{"formula": "C20H34N4O8Pd", "sg": "P-1", "xc": "r²SCAN+rVV10 shifted to the HSE06 gap", "long-wavelength index of refraction": 1.65, "high-frequency dielectric constant ε∞": 2.74, "refractive index at 589 nm": 1.68, "birefringence Δn at long wavelengths": 0.099, "birefringence (λ = 589 nm)": 0.108, "reciprocal dispersive power": 43}
{"formula": "As6 Ce1 Sr3 Th2", "sg": "C2/m", "xc": "r²SCAN+rVV10 shifted to the HSE06 gap", "long-wavelength index of refraction": 3.35, "high-frequency dielectric constant ε∞": 11.2, "refractive index at 589 nm": 3.13, "birefringence Δn at long wavelengths": 0.321, "birefringence (λ = 589 nm)": 0.133, "energy at which direct absorption first reaches 1 per micrometre [eV]": 1.44}
{"formula": "C7H14CdN2O11P2", "sg": "P-1", "xc": "r²SCAN+rVV10 shifted to the HSE06 gap", "long-wavelength index of refraction": 1.72, "high-frequency dielectric constant ε∞": 2.96, "refractive index at 589 nm": 1.76, "birefringence Δn at long wavelengths": 0.244, "birefringence (λ = 589 nm)": 0.279, "reciprocal dispersive power": 23}
{"formula": "FrK2Br3", "sg": "P-3m1", "xc": "r²SCAN+rVV10 shifted to the HSE06 gap", "long-wavelength index of refraction": 1.64, "high-frequency dielectric constant ε∞": 2.69, "refractive index at 589 nm": 1.66, "birefringence Δn at long wavelengths": 0.007, "birefringence (λ = 589 nm)": 0.008, "reciprocal dispersive power": 38}
{"formula": "Ca1 Cu2 Se4 Si1", "sg": "I-42m", "xc": "r²SCAN shifted to the HSE06 gap", "long-wavelength index of refraction": 2.54, "high-frequency dielectric constant ε∞": 6.46, "refractive index at 589 nm": 2.74, "birefringence Δn at long wavelengths": 0.065, "birefringence (λ = 589 nm)": 0.064, "energy at which direct absorption first reaches 1 per micrometre [eV]": 2.66}
{"formula": "F11 U1 Zr2", "sg": "Ibam", "xc": "r²SCAN+U shifted to the HSE06 gap", "long-wavelength index of refraction": 1.60, "high-frequency dielectric constant ε∞": 2.55, "refractive index at 589 nm": 1.79, "birefringence Δn at long wavelengths": 0.033, "birefringence (λ = 589 nm)": 0.157, "energy at which direct absorption first reaches 1 per micrometre [eV]": 2.08}
{"formula": "Na3CoF6", "sg": "P21/c", "xc": "r²SCAN+U shifted to the HSE06 gap", "long-wavelength index of refraction": 1.45, "high-frequency dielectric constant ε∞": 2.10, "refractive index at 589 nm": 1.47, "birefringence Δn at long wavelengths": 0.014, "birefringence (λ = 589 nm)": 0.016, "reciprocal dispersive power": 36}
{"formula": "In1 La3 S6", "sg": "Cmc21", "xc": "r²SCAN+rVV10 shifted to the HSE06 gap", "long-wavelength index of refraction": 2.40, "high-frequency dielectric constant ε∞": 5.78, "refractive index at 589 nm": 2.54, "birefringence Δn at long wavelengths": 0.067, "birefringence (λ = 589 nm)": 0.082, "reciprocal dispersive power": 14}